bare amorphous InGaZnO4, surface Ga atom (bonded to 3 O, and to Cl of the adsorbate; 1.1 Å below the adsorbate-free surface's top heavy atom) beside reacted SiHCl3 (split into Cl2HSi (on O and Zn) and Cl (on Ga)), coverage 0.86 per nm²
functional: r²SCAN ΔSCF on r²SCAN+rVV10 geometries
remark: its lab check passed, but had no case like this; one small patch, and a learned potential made the glass; its calibration, in a metal, may not carry over; other products may be lower
Ga 2p3/2 BE (vs. E_vac of the adsorbate-free surface, one-point calibration to experiment): 1123.71 eV

gaseous tris(acetylacetonato)gallium (Ga(acac)3), Ga atom (bonded to 6 O), free molecule
functional: PBEsol ΔSCF on r²SCAN+rVV10 geometries
remark: its lab check passed, but lacked some of these elements; its calibration, in a metal, may not carry over
Ga 2p3/2 XPS binding energy on the vacuum scale with single-line experimental calibration: 1122.37 eV

clean (010) face of orthorhombic NiSi (Pnma, shortest axis b), Ga atom (in CH3Ga; bonded to C, and to 2 Ni and 2 Si of the surface) of reacted GaMe3 (split into CH3Ga (on Ni and Si) and 2 × CH3 (on Si)), surface coverage 0.89 nm⁻²
functional: RPBE ΔSCF on r²SCAN+rVV10 geometries
remark: its lab check passed, but had no case like this; the thin slab distorts; the surface is metastable, as it has a lower form; its calibration, in a metal, may not carry over; other products may be lower
EB(Ga 2p3/2) (EF = 0, calibrated to one experimental line): 1116.18 eV

hydroxyl-terminated α-Al2O3(0001) at a bridging OH coverage of 15.3 nm⁻², Ga atom (bonded to 3 C, and to O of the surface) of intact adsorbed GaMe3, surface coverage 0.73 nm⁻²
functional: r²SCAN ΔSCF on r²SCAN+rVV10 geometries
remark: its lab check passed, but had no case like this; its calibration, in a metal, may not carry over
Ga 2p3/2 BE (vs. E_vac of the adsorbate-free surface, one-point calibration to experiment): 1120.93 eV